Calculated properties

Calculations on one impact of a neutral 25 eV Ne atom on pristine Si(100) in the p(2×2) asymmetric-dimer structure (incidence: normal, aim offset: 0.1 Å from the highest Si, impact parameters: 0.10 Å (Si, top) and 1.82 Å (Si, 1.4 Å below top), slab: 0 K, depth origin: highest host atom (negative = above)) with r²SCAN molecular dynamics (remark: the slab is thin for this impact; one trajectory, not a mean) yield a depth of the projectile (at 52.3 fs) of -1.50 Å.

Calculations on one impact of a neutral 50 eV Ar atom on (0001) surface of α-quartz SiO₂ with 9.7 geminal silanols per nm², after 9.7 OH/nm² have been substituted by Cl (incident along the surface normal, aim point 0.1 Å from the topmost Si, trajectory 1.31 Å from Cl (1.5 Å above the top) and 0.10 Å from a top Si, T = 0 K, depth measured down from the topmost host atom (negative above)) with r²SCAN molecular dynamics (remark: one trajectory, not a mean) yield a depth of the projectile (at 28.1 fs) of -1.34 Å, a depth of the projectile (at 30.6 fs) of -1.19 Å, a depth of the projectile (at 51.4 fs) of -1.02 Å, a depth of the projectile (at 96.8 fs) of -2.08 Å, a depth of the projectile (at 119.3 fs) of -2.65 Å and a depth of the projectile (at 166.5 fs) of -3.84 Å.